First-principles data

- VTc2Ge (Fm-3m), (110) surface: r2SCAN+rVV10 electron work function 4.55 eV
- InGeTe2 (R-3m), (10-11) surface: r2SCAN+rVV10 electron work function 4.35 eV
- Zr₃ZnO (130) surface (Cmcm): r2SCAN electron work function 3.71 eV
- Pb₃Ta₂S₄ (0001) surface (R3̄m): r2SCAN+rVV10 electron work function 3.00 eV